(100) Ti₄Al surface (Imma), t_film = 4.4 Å | rev-vdW-DF2 | density of states within about 0.2 eV of the Fermi energy 2.008 states/eV per atom
(111) Ti₃Te surface (Pm3̄m), t_film = 11.8 Å | mBEEF | density of states within about 0.2 eV of the Fermi energy 1.039 states/eV per atom
TaNi₅ (C2/m) | HSE | density of states within about 0.2 eV of the Fermi energy 0.424 states/eV per atom
(110) ZrTiPd₂ surface (P4/mmm), t_film = 6.5 Å | LDA | density of states within about 0.2 eV of the Fermi energy 1.070 states/eV per atom
(112̄0) Ag₂AuIn surface (P3m1), t_film = 9.0 Å | WC (remark: doubtful) | density of states within about 0.2 eV of the Fermi energy 0.321 states/eV per atom
(0001) Sr₃MnN₃ surface (P6₃/m), t_film = 7.8 Å | r²SCAN | density of states within about 0.2 eV of the Fermi energy 0.321 states/eV per atom | electron spin polarization in an energy window around E_F 71.94 % | maximum spin magnetic moment on a single atom 1.764 μ_B
Nb₈Pd (Fmmm) | r2SCAN+SOC | density of states within about 0.2 eV of the Fermi energy 0.921 states/eV per atom
(112̄0) RuRhCoAl surface (P3m1), t_film = 4.1 Å | r²SCAN | density of states within about 0.2 eV of the Fermi energy 0.745 states/eV per atom | electron spin polarization in an energy window around E_F -30.08 % | maximum spin magnetic moment on a single atom 2.216 μ_B
(110) TaW₂Mo surface (Fm3̄m), t_film = 6.7 Å | SOGGA | density of states within about 0.2 eV of the Fermi energy 1.077 states/eV per atom
(100) NbWMo₄ surface (Cmm2), t_film = 9.5 Å | HSE | density of states within about 0.2 eV of the Fermi energy 0.624 states/eV per atom
Ta2MoN3 (Pmc21), (110) surface, 8.2 Å film | r²SCAN | density of states within about 0.2 eV of the Fermi energy 0.358 states/eV per atom
(010) W₂GeSi₃ surface (Immm), t_film = 11.9 Å | MGGAC | density of states within about 0.2 eV of the Fermi energy 0.320 states/eV per atom